Simulation summary

* delafossite copper(I) gallium oxide [R-3m], chromium-on-copper substitution, 14.3% Cr: DFT (r2SCAN) total magnetization of the cell 5 Bohr magnetons
* monoclinic Hg3MgTe5Zn [Cm], iodine-on-tellurium substitution (site 3 of 5), 1 in 15: r2SCAN+D3(BJ)-ATM+SOC (remark: doubtful: it includes the strain energy of another functional's geometry) substitution energy E_sub 0.61 eV
* monoclinic NbS8Sn3 [P2/m]: r2SCAN+D3(BJ) N(E) within ~0.4 eV of EF 0.197 states/eV per atom
* tetragonal Ca2GaZn7 [P-4m2], neutral zinc vacancy (site 1 of 5), 30-atom cell, from the pure elements: DFT (r2SCAN) E_f 0.93 eV